DFT results

Task: estimate the DFT-r2SCAN result for LuGa3C3 in Cc.
Answer: E_form 0.19 eV per atom